Simulation summary

Formula; Space group; Case; Theory; Remark; Result
zincblende SiC; -; point defect Ta(C), charge +1, Ta relaxed off the site, no free-carrier scattering, 1e20 defects/cm³; r2SCAN + T-matrix and Boltzmann transport; "this method missed its lab check on dopants that give free carriers; the defect's scattering is probably a little low"; "avg. phonon-defect relaxation rate 1/τ_def (f = 2 THz) 5.2 ns⁻¹; avg. phonon-defect relaxation rate 1/τ_def (f = 3 THz) 130 ns⁻¹; avg. phonon-defect relaxation rate 1/τ_def (f = 4 THz) 660 ns⁻¹; avg. phonon-defect relaxation rate 1/τ_def (f = 6 THz) 100 ns⁻¹; avg. phonon-defect relaxation rate 1/τ_def (f = 8 THz) 220 ns⁻¹; avg. phonon-defect relaxation rate 1/τ_def (f = 12 THz) 160 ns⁻¹"
wurtzite AlN; P63mc; Co on Al's site, charge -1, 3 unpaired electrons, no free-carrier scattering, 1e20 defects/cm³; HSE06 (partly with r2SCAN force constants) + T-matrix and Boltzmann transport; "the same calculation in r2SCAN missed its lab check on dopants that give free carriers; the defect's scattering is probably a little low; leaves out scattering by the defect's spin or reorientation"; "avg. phonon-defect relaxation rate 1/τ_def (f = 2 THz) 0.39 ns⁻¹; avg. phonon-defect relaxation rate 1/τ_def (f = 3 THz) 3.3 ns⁻¹; avg. phonon-defect relaxation rate 1/τ_def (f = 4 THz) 30 ns⁻¹; avg. phonon-defect relaxation rate 1/τ_def (f = 6 THz) 160 ns⁻¹; avg. phonon-defect relaxation rate 1/τ_def (f = 8 THz) 79 ns⁻¹; avg. phonon-defect relaxation rate 1/τ_def (f = 12 THz) 89 ns⁻¹"
B1 MgO; -; point defect Fᵢ, charge -1, no free-carrier scattering, 1e20 defects/cm³; HSE06 (partly with r2SCAN force constants) + T-matrix and Boltzmann transport; "the same calculation in r2SCAN missed its lab check on dopants that give free carriers; the defect's scattering is probably a little low"; "avg. phonon-defect relaxation rate 1/τ_def (f = 2 THz) 1100 ns⁻¹; avg. phonon-defect relaxation rate 1/τ_def (f = 3 THz) 500 ns⁻¹; avg. phonon-defect relaxation rate 1/τ_def (f = 4 THz) 550 ns⁻¹; avg. phonon-defect relaxation rate 1/τ_def (f = 6 THz) 290 ns⁻¹; avg. phonon-defect relaxation rate 1/τ_def (f = 8 THz) 160 ns⁻¹; avg. phonon-defect relaxation rate 1/τ_def (f = 12 THz) 210 ns⁻¹"
bixbyite In₂O₃; -; point defect Ni(In), S6-symmetric In site, charge +1, no free-carrier scattering, 1e20 defects/cm³; r2SCAN + T-matrix and Boltzmann transport; "this method missed its lab check on dopants that give free carriers; the defect's scattering is probably a little low; the change in the bonds probably reaches beyond the atoms calculated"; "avg. phonon-defect relaxation rate 1/τ_def (f = 0.5 THz) 0.025 ns⁻¹; avg. phonon-defect relaxation rate 1/τ_def (f = 1 THz) 0.33 ns⁻¹; avg. phonon-defect relaxation rate 1/τ_def (f = 1.5 THz) 1.4 ns⁻¹; avg. phonon-defect relaxation rate 1/τ_def (f = 2 THz) 4.1 ns⁻¹; avg. phonon-defect relaxation rate 1/τ_def (f = 3 THz) 30 ns⁻¹; avg. phonon-defect relaxation rate 1/τ_def (f = 4 THz) 47 ns⁻¹"
zincblende Ge₀.₅Si₀.₅; F4̄3m; point defect W(Si), ordered model, neutral, 2 unpaired electrons, 1e20 defects/cm³; r2SCAN + T-matrix and Boltzmann transport; "this method missed its lab check; leaves out scattering by the defect's spin or reorientation; the real, disordered material conducts heat much less well"; "avg. phonon-defect relaxation rate 1/τ_def (f = 0.5 THz) 0.063 ns⁻¹; avg. phonon-defect relaxation rate 1/τ_def (f = 1 THz) 1.4 ns⁻¹; avg. phonon-defect relaxation rate 1/τ_def (f = 1.5 THz) 17 ns⁻¹; avg. phonon-defect relaxation rate 1/τ_def (f = 2 THz) 270 ns⁻¹; avg. phonon-defect relaxation rate 1/τ_def (f = 3 THz) 110 ns⁻¹; avg. phonon-defect relaxation rate 1/τ_def (f = 4 THz) 74 ns⁻¹"
α-GaN; -; point defect Al(Ga), neutral, 1e20 defects/cm³; r2SCAN + T-matrix and Boltzmann transport; this method missed its lab check; "avg. phonon-defect relaxation rate 1/τ_def (f = 1 THz) 0.018 ns⁻¹; avg. phonon-defect relaxation rate 1/τ_def (f = 1.5 THz) 0.091 ns⁻¹; avg. phonon-defect relaxation rate 1/τ_def (f = 2 THz) 0.29 ns⁻¹; avg. phonon-defect relaxation rate 1/τ_def (f = 3 THz) 1.5 ns⁻¹; avg. phonon-defect relaxation rate 1/τ_def (f = 4 THz) 5.5 ns⁻¹; avg. phonon-defect relaxation rate 1/τ_def (f = 6 THz) 41 ns⁻¹"
diamond cubic Si; Fd3̄m; point defect Cᵢ, charge +1, 1 unpaired electron, no free-carrier scattering, 1e20 defects/cm³; r2SCAN + T-matrix and Boltzmann transport; "this method missed its lab check on dopants that give free carriers; leaves out scattering by the defect's spin or reorientation"; "avg. phonon-defect relaxation rate 1/τ_def (f = 1 THz) 0.38 ns⁻¹; avg. phonon-defect relaxation rate 1/τ_def (f = 1.5 THz) 2.7 ns⁻¹; avg. phonon-defect relaxation rate 1/τ_def (f = 2 THz) 16 ns⁻¹; avg. phonon-defect relaxation rate 1/τ_def (f = 3 THz) 120 ns⁻¹; avg. phonon-defect relaxation rate 1/τ_def (f = 4 THz) 110 ns⁻¹; avg. phonon-defect relaxation rate 1/τ_def (f = 6 THz) 90 ns⁻¹"
α-Ga₂O₃; -; point defect P(O), charge -1, no free-carrier scattering, 1e20 defects/cm³; HSE06 (partly with r2SCAN force constants) + T-matrix and Boltzmann transport; "the same calculation in r2SCAN missed its lab check on dopants that give free carriers; the defect's scattering is probably a little low"; "avg. phonon-defect relaxation rate 1/τ_def (f = 1.5 THz) 8.4 ns⁻¹; avg. phonon-defect relaxation rate 1/τ_def (f = 2 THz) 58 ns⁻¹; avg. phonon-defect relaxation rate 1/τ_def (f = 3 THz) 190 ns⁻¹; avg. phonon-defect relaxation rate 1/τ_def (f = 4 THz) 130 ns⁻¹; avg. phonon-defect relaxation rate 1/τ_def (f = 6 THz) 130 ns⁻¹; avg. phonon-defect relaxation rate 1/τ_def (f = 8 THz) 170 ns⁻¹"
c-BN; -; point defect Si(N), charge +2, 3 unpaired electrons, no free-carrier scattering, 1e20 defects/cm³; HSE06 (partly with r2SCAN force constants) + T-matrix and Boltzmann transport; "the same calculation in r2SCAN missed its lab check on dopants that give free carriers; the defect's scattering is probably a little low; leaves out scattering by the defect's spin or reorientation; from a small supercell, whose images affect the defect strongly"; "avg. phonon-defect relaxation rate 1/τ_def (f = 3 THz) 0.14 ns⁻¹; avg. phonon-defect relaxation rate 1/τ_def (f = 4 THz) 0.48 ns⁻¹; avg. phonon-defect relaxation rate 1/τ_def (f = 6 THz) 3.3 ns⁻¹; avg. phonon-defect relaxation rate 1/τ_def (f = 8 THz) 32 ns⁻¹; avg. phonon-defect relaxation rate 1/τ_def (f = 12 THz) 100 ns⁻¹; avg. phonon-defect relaxation rate 1/τ_def (f = 16 THz) 150 ns⁻¹"
ZnInGaO₄; R3m; point defect Na(Ga), ordered model, charge -2, no free-carrier scattering, 1e20 defects/cm³; r2SCAN + T-matrix and Boltzmann transport; "this method missed its lab check on dopants that give free carriers; the defect's scattering is probably a little low; the real, disordered material conducts heat much less well"; "avg. phonon-defect relaxation rate 1/τ_def (f = 0.5 THz) 0.026 ns⁻¹; avg. phonon-defect relaxation rate 1/τ_def (f = 1 THz) 0.38 ns⁻¹; avg. phonon-defect relaxation rate 1/τ_def (f = 1.5 THz) 1.9 ns⁻¹; avg. phonon-defect relaxation rate 1/τ_def (f = 2 THz) 11 ns⁻¹; avg. phonon-defect relaxation rate 1/τ_def (f = 3 THz) 47 ns⁻¹; avg. phonon-defect relaxation rate 1/τ_def (f = 4 THz) 44 ns⁻¹"
ZB GaAs; -; point defect Te(As), charge +1, no free-carrier scattering, 1e20 defects/cm³; r2SCAN + T-matrix and Boltzmann transport; "this method missed its lab check on dopants that give free carriers; the defect's scattering is probably a little low"; "avg. phonon-defect relaxation rate 1/τ_def (f = 0.5 THz) 0.0099 ns⁻¹; avg. phonon-defect relaxation rate 1/τ_def (f = 1 THz) 0.23 ns⁻¹; avg. phonon-defect relaxation rate 1/τ_def (f = 1.5 THz) 3.1 ns⁻¹; avg. phonon-defect relaxation rate 1/τ_def (f = 2 THz) 29 ns⁻¹; avg. phonon-defect relaxation rate 1/τ_def (f = 3 THz) 15 ns⁻¹; avg. phonon-defect relaxation rate 1/τ_def (f = 4 THz) 9.5 ns⁻¹"
bromellite (BeO); -; point defect As(O), charge -1, no free-carrier scattering, 1e20 defects/cm³; HSE06 (partly with r2SCAN force constants) + T-matrix and Boltzmann transport; "the same calculation in r2SCAN missed its lab check on dopants that give free carriers; the defect's scattering is probably a little low; the change in the bonds probably reaches beyond the atoms calculated"; "avg. phonon-defect relaxation rate 1/τ_def (f = 3 THz) 6.2 ns⁻¹; avg. phonon-defect relaxation rate 1/τ_def (f = 4 THz) 48 ns⁻¹; avg. phonon-defect relaxation rate 1/τ_def (f = 6 THz) 340 ns⁻¹; avg. phonon-defect relaxation rate 1/τ_def (f = 8 THz) 120 ns⁻¹; avg. phonon-defect relaxation rate 1/τ_def (f = 12 THz) 150 ns⁻¹; avg. phonon-defect relaxation rate 1/τ_def (f = 16 THz) 160 ns⁻¹"
cubic diamond (C); -; point defect Nb(C), charge -1, 2 unpaired electrons, no free-carrier scattering, 1e20 defects/cm³; PBEsol (partly with r2SCAN force constants) + T-matrix and Boltzmann transport; "the same calculation in r2SCAN missed its lab check on dopants that give free carriers; leaves out scattering by the defect's spin or reorientation; from a small supercell, whose images affect the defect strongly"; "avg. phonon-defect relaxation rate 1/τ_def (f = 4 THz) 61 ns⁻¹; avg. phonon-defect relaxation rate 1/τ_def (f = 6 THz) 56 ns⁻¹; avg. phonon-defect relaxation rate 1/τ_def (f = 8 THz) 33 ns⁻¹; avg. phonon-defect relaxation rate 1/τ_def (f = 12 THz) 75 ns⁻¹; avg. phonon-defect relaxation rate 1/τ_def (f = 16 THz) 170 ns⁻¹; avg. phonon-defect relaxation rate 1/τ_def (f = 24 THz) 130 ns⁻¹"
monoclinic ZrO₂; -; point defect H(O), threefold O site, charge +1, no free-carrier scattering, 1e20 defects/cm³; HSE06 (partly with r2SCAN force constants) + T-matrix and Boltzmann transport; "the same calculation in r2SCAN missed its lab check on dopants that give free carriers; the defect's scattering is probably a little low; the host's anharmonic force constants fit less well than usual"; "avg. phonon-defect relaxation rate 1/τ_def (f = 1.5 THz) 0.46 ns⁻¹; avg. phonon-defect relaxation rate 1/τ_def (f = 2 THz) 1.5 ns⁻¹; avg. phonon-defect relaxation rate 1/τ_def (f = 3 THz) 9.6 ns⁻¹; avg. phonon-defect relaxation rate 1/τ_def (f = 4 THz) 27 ns⁻¹; avg. phonon-defect relaxation rate 1/τ_def (f = 6 THz) 42 ns⁻¹; avg. phonon-defect relaxation rate 1/τ_def (f = 8 THz) 62 ns⁻¹"
rutile SnO₂; -; point defect Hf(Sn), neutral, 1e20 defects/cm³; HSE06 (partly with r2SCAN force constants) + T-matrix and Boltzmann transport; the same calculation in r2SCAN missed its lab check; "avg. phonon-defect relaxation rate 1/τ_def (f = 1.5 THz) 0.55 ns⁻¹; avg. phonon-defect relaxation rate 1/τ_def (f = 2 THz) 4.4 ns⁻¹; avg. phonon-defect relaxation rate 1/τ_def (f = 3 THz) 57 ns⁻¹; avg. phonon-defect relaxation rate 1/τ_def (f = 4 THz) 36 ns⁻¹; avg. phonon-defect relaxation rate 1/τ_def (f = 6 THz) 19 ns⁻¹; avg. phonon-defect relaxation rate 1/τ_def (f = 8 THz) 26 ns⁻¹"
zinc-blende BP; F-43m; interstitial Si, neutral, 1e20 defects/cm³; r2SCAN + T-matrix and Boltzmann transport; this method missed its lab check; "avg. phonon-defect relaxation rate 1/τ_def (f = 1.5 THz) 0.14 ns⁻¹; avg. phonon-defect relaxation rate 1/τ_def (f = 2 THz) 0.50 ns⁻¹; avg. phonon-defect relaxation rate 1/τ_def (f = 3 THz) 3.7 ns⁻¹; avg. phonon-defect relaxation rate 1/τ_def (f = 4 THz) 35 ns⁻¹; avg. phonon-defect relaxation rate 1/τ_def (f = 6 THz) 170 ns⁻¹; avg. phonon-defect relaxation rate 1/τ_def (f = 8 THz) 160 ns⁻¹"
ZB InAs; -; point defect H(As), charge +2, H relaxed off the site, like an interstitial beside a vacancy, no free-carrier scattering, 1e20 defects/cm³; r2SCAN + T-matrix and Boltzmann transport; "this method missed its lab check on dopants that give free carriers; the defect's scattering is probably a little low; the host's gap nearly or wholly closes in this functional"; "avg. phonon-defect relaxation rate 1/τ_def (f = 0.5 THz) 0.80 ns⁻¹; avg. phonon-defect relaxation rate 1/τ_def (f = 1 THz) 35 ns⁻¹; avg. phonon-defect relaxation rate 1/τ_def (f = 1.5 THz) 80 ns⁻¹; avg. phonon-defect relaxation rate 1/τ_def (f = 2 THz) 78 ns⁻¹"
zinc-blende InP; F-43m; Te on P's site, charge +1, no free-carrier scattering, 1e20 defects/cm³; PBEsol (partly with r2SCAN force constants) + T-matrix and Boltzmann transport; "the same calculation in r2SCAN missed its lab check on dopants that give free carriers; the defect's scattering is probably a little low"; "avg. phonon-defect relaxation rate 1/τ_def (f = 0.5 THz) 0.064 ns⁻¹; avg. phonon-defect relaxation rate 1/τ_def (f = 1 THz) 3.2 ns⁻¹; avg. phonon-defect relaxation rate 1/τ_def (f = 1.5 THz) 72 ns⁻¹; avg. phonon-defect relaxation rate 1/τ_def (f = 2 THz) 29 ns⁻¹; avg. phonon-defect relaxation rate 1/τ_def (f = 3 THz) 5.0 ns⁻¹"
wurtzite ZnO; -; point defect F(O), charge +1, no free-carrier scattering, 1e20 defects/cm³; PBEsol (partly with r2SCAN force constants) + T-matrix and Boltzmann transport; "the same calculation in r2SCAN missed its lab check on dopants that give free carriers; the defect's scattering is probably a little low; the longest shear waves are probably too slow"; "avg. phonon-defect relaxation rate 1/τ_def (f = 0.5 THz) 0.0069 ns⁻¹; avg. phonon-defect relaxation rate 1/τ_def (f = 1 THz) 0.11 ns⁻¹"
zinc-blende AlP; F-43m; interstitial Cu, charge +1, no free-carrier scattering, 1e20 defects/cm³; PBEsol (partly with r2SCAN force constants) + T-matrix and Boltzmann transport; "the same calculation in r2SCAN missed its lab check on dopants that give free carriers; the defect's scattering is probably a little low"; "avg. phonon-defect relaxation rate 1/τ_def (f = 1 THz) 0.34 ns⁻¹; avg. phonon-defect relaxation rate 1/τ_def (f = 1.5 THz) 3.4 ns⁻¹; avg. phonon-defect relaxation rate 1/τ_def (f = 2 THz) 46 ns⁻¹; avg. phonon-defect relaxation rate 1/τ_def (f = 3 THz) 78 ns⁻¹; avg. phonon-defect relaxation rate 1/τ_def (f = 4 THz) 80 ns⁻¹; avg. phonon-defect relaxation rate 1/τ_def (f = 6 THz) 79 ns⁻¹"
sapphire (Al₂O₃); -; aluminum monovacancy (V_Al), charge -3, no free-carrier scattering, 1e20 defects/cm³; PBEsol (partly with r2SCAN force constants) + T-matrix and Boltzmann transport; "the same calculation in r2SCAN missed its lab check on dopants that give free carriers; the defect's scattering is probably a little low; the change in the bonds probably reaches beyond the atoms calculated; a lower structure may have been missed; this charge state may not be the stable one"; "avg. phonon-defect relaxation rate 1/τ_def (f = 2 THz) 1.3 ns⁻¹; avg. phonon-defect relaxation rate 1/τ_def (f = 3 THz) 6.5 ns⁻¹; avg. phonon-defect relaxation rate 1/τ_def (f = 4 THz) 22 ns⁻¹; avg. phonon-defect relaxation rate 1/τ_def (f = 6 THz) 160 ns⁻¹; avg. phonon-defect relaxation rate 1/τ_def (f = 8 THz) 180 ns⁻¹; avg. phonon-defect relaxation rate 1/τ_def (f = 12 THz) 230 ns⁻¹"
cubic BAs; F-43m; O on As's site, charge -1, 2 unpaired electrons, O relaxed off the site, no free-carrier scattering, 1e20 defects/cm³; HSE06 (partly with r2SCAN force constants) + T-matrix and Boltzmann transport; "the same calculation in r2SCAN missed its lab check on dopants that give free carriers; leaves out scattering by the defect's spin or reorientation; from a small supercell, whose images affect the defect strongly"; "avg. phonon-defect relaxation rate 1/τ_def (f = 1.5 THz) 0.85 ns⁻¹; avg. phonon-defect relaxation rate 1/τ_def (f = 2 THz) 2.8 ns⁻¹; avg. phonon-defect relaxation rate 1/τ_def (f = 3 THz) 18 ns⁻¹; avg. phonon-defect relaxation rate 1/τ_def (f = 4 THz) 77 ns⁻¹; avg. phonon-defect relaxation rate 1/τ_def (f = 6 THz) 83 ns⁻¹; avg. phonon-defect relaxation rate 1/τ_def (f = 8 THz) 88 ns⁻¹"
zincblende GaP; -; point defect Na(Ga), charge -2, no free-carrier scattering, 1e20 defects/cm³; HSE06 (partly with r2SCAN force constants) + T-matrix and Boltzmann transport; "the same calculation in r2SCAN missed its lab check on dopants that give free carriers; the defect's scattering is probably a little low"; "avg. phonon-defect relaxation rate 1/τ_def (f = 0.5 THz) 0.051 ns⁻¹; avg. phonon-defect relaxation rate 1/τ_def (f = 1 THz) 0.97 ns⁻¹; avg. phonon-defect relaxation rate 1/τ_def (f = 1.5 THz) 8.0 ns⁻¹; avg. phonon-defect relaxation rate 1/τ_def (f = 2 THz) 110 ns⁻¹; avg. phonon-defect relaxation rate 1/τ_def (f = 3 THz) 89 ns⁻¹"